Simulation summary

## diffusion of the Ti vacancy along the Σ13 (510)[001] symmetric tilt grain boundary in rock-salt TiN
r²SCAN results
remark: not checked against measurements
defect formation energy at the boundary minus that of the same defect in bulk TiN: -0.50 eV